First-principles data

1. B20-type rhodium monogermanide (001), 9.7 Å thick layer: r2SCAN (remark: doubtful: it includes the strain energy of another functional's geometry) E_surf 1.20 J/m^2
2. Heusler LuAu2In (110), 7.4 Å thick layer: PBEsol (remark: doubtful: it includes the strain energy of another functional's geometry) E_surf 1.32 J/m^2
3. orthorhombic FeCoAs2 (010) [Pmn2_1, No. 31], 15.6 Å thick layer: PBE (remark: doubtful: it includes the strain energy of another functional's geometry) E_surf 2.07 J/m^2
4. alpha-LiAlO2 [R-3m], (11-20) surface, 14.0 Å film: r2SCAN E_surf 2.31 J/m^2
5. trigonal PbGe3 (11-20) [P3m1, No. 156], 6.3 Å thick layer: PBEsol E_surf 0.62 J/m^2
6. CuAu-type NaBi (110), 7.3 Å thick layer: PET-OMAD-S (machine-learned potential) E_surf 0.43 J/m^2
7. MnP-type NiSi [Pnma], (001) surface, 8.4 Å film: MACE-MPA-0 (machine-learned potential) E_surf 1.88 J/m^2
8. monoclinic In4NPAs2 (010) [Cm, No. 8], 6.2 Å thick layer: PBE E_surf 0.51 J/m^2